{"compound": "antipolar orthorhombic Pbca HfO2 with a cerium cation fraction of 6.25%", "system": "in-plane lattice fixed to the polar phase's (001) plane at +3% biaxial strain, most stable orientation of this phase, one Hf30Ce2O64 special quasirandom structure", "method": "r²SCAN+rVV10", "CN_eff(Ce)": 6.7, "mean interatomic distance from Ce to its bonded neighbors [Å]": 2.283, "CN_eff(Hf)": 6.8, "mean interatomic distance from Hf to its bonded neighbors [Å]": 2.158, "CN_eff(O)": 3.4, "mean interatomic distance from O to its bonded neighbors [Å]": 2.161}
{"compound": "three-reactant thermal ALD of iridium on the Ir(111) facet, with an Ir(CH2CHCH2)(CO)3 dose, then an O3 dose, then a H2 dose", "system": "doses: 10 Pa for 2 s then 100 Pa for 10 s then 100 Pa for 10 s, with 5 s purges", "method": "a mean-field microkinetic model on RPBE//rev-vdW-DF2 (worse than guessing on published processes)", "remark": "this model missed its lab check; the model has no sink for the precursor's carbon, so any that stays limits growth; etching, with solid C favoured; that may be false, as this functional puts deposition too far uphill; etching may be this functional's error", "net Ir GPC at 100 °C [atoms/nm²]": -1.4}